Calculated properties

At the PBEsol level, BaAg2Si (space group P6_3/mmc, hexagonal) shows a volume of 24.6 Å³/atom.
According to TM, ordered Cd0.25Hg0.75S (space group P-43m, cubic) ((110) plane strained biaxially by +1.5%) has a volume of 26.0 Å³/atom.
At the HLE16 level, Hf2RuPdAs2 (space group I-42d, tetragonal) shows a harmonic mean of the directional hole effective masses of 0.270 m_0.
At the rev-vdW-DF2 level, Ge2TeSe6 (space group C2/m, monoclinic) shows a volume of 24.4 Å³/atom.
According to SG4, Pt3AuPd2Cu6 (space group I4mm, tetragonal) ((100) plane strained biaxially by +1.5%) (remark: doubtful: the average over energy may be far from the value at the Fermi level itself, and can even change the other way) has an average DOS within approximately ±0.4 eV of the Fermi level of 0.844 states/eV per atom.
According to PBEsol, Ni3AuIn2 (space group P6/mmm, hexagonal) has an enthalpy of formation of -0.05 eV/atom.
According to MACE-MPA-0 (machine-learned potential), Pt5Si2 (space group C2/c, monoclinic) has an enthalpy of formation of -0.55 eV/atom.
At the rVV10 level, C12H4F4Cl2Se2 (space group P-1) (-1.5% uniaxial strain along [010], other dimensions held) shows an E_strained − E_unstrained of 0.865 meV per atom and a σ (uniaxial, tension positive) of -1.447 GPa.
At the r2SCAN+D3(BJ) level, Al3TeSe2 (space group C2/m, monoclinic) shows a volume of 27.5 Å³/atom.
According to MACE-MPA-0 (machine-learned potential), HfAuB4 (space group P6/mmm, hexagonal) (remark: without LO-TO splitting) has a highest phonon wavenumber at q = 0 (without LO–TO splitting) of 709 cm⁻¹.
At the r2SCAN level, Hf3Pt (space group Pm-3n) shows a volume of 19.5 Å³/atom.
According to r2SCAN, Pb7S3SeTe3 (space group R3m, rhombohedral) ((10-10) plane strained biaxially by -4.5%) has a unit-cell edge length c of 72.19 angstrom, a ρ of 8.093 g/cm^3, a ⟨d_NN⟩ of 2.940 angstrom, a smallest first-neighbour distance of sulfur of 2.798 angstrom, a maximum distance from S to its first-shell neighbors of 3.422 angstrom and a lattice strain Δd/d_0 of the (10-10) planes of 6.270 %.
According to MGGAC, C8H6Se2 (space group P2_1/c, monoclinic) (P = 1 GPa) (remark: doubtful) has an average electron effective mass of 2.19 m_0.
At the HSE06 level, Zr4Mn2Ir4NiPtAl4 (space group I-42m, tetragonal) shows an average DOS within approximately ±0.4 eV of the Fermi level of 0.234 states/eV per atom.
In the lab, unstrained PdS (P42/m) shows a band gap of 1.6 eV. According to r2SCAN, PdS (space group P63/mmc) (-2% biaxial strain in the (0001) plane) has a calculated band-gap energy of 0.00 eV.
According to HSE06, Cs2RhCl5 (space group P4/mmm, tetragonal) (remark: doubtful) has a calculated minimum direct band gap of 1.230 eV.
According to GW (G0W0@HSE06), InSb3S2Te4 (space group Pm, monoclinic) ((001) plane strained biaxially by +2%) has a calculated minimum direct band gap of 1.057 eV.
According to PBEsol, RaCd2P2 (space group P-3m1, trigonal) has an enthalpy of formation of -0.54 eV/atom.
According to GFN1-xTB (tight binding), NbSe2 (space group P63/mmc) (+3% uniaxial strain along [1-100], other dimensions held) has an average DOS within approximately ±0.4 eV of the Fermi level of 1.035 states/eV per atom, an E_strained − E_unstrained of 4.677 meV per atom and a σ (uniaxial, tension positive) of 2.624 GPa.
According to OFR2, LaHgPb (space group P6_3mc, hexagonal) (remark: doubtful: it includes the strain energy of another functional's geometry) has an enthalpy of formation of -0.54 eV/atom.
According to LDA, ReCo2Ge (space group Fm-3m, cubic) has a total magnetic moment per atom of 0.42 Bohr magnetons per atom.
According to PBEsol, ordered Hf0.75Ti0.25O2 (space group Cmmm, orthorhombic) (at the lattice parameters of Hf3ZrO8) (remark: doubtful) has a harmonic mean of the directional hole effective masses of 0.687 m_0.
According to SevenNet-0 (machine-learned potential), CaSF (space group C2/m, monoclinic) has a K_0 of 44 GPa.
At the sX-LDA level, Cu2ScInS4 (space group P2221) shows a calculated band-gap energy of 2.19 eV.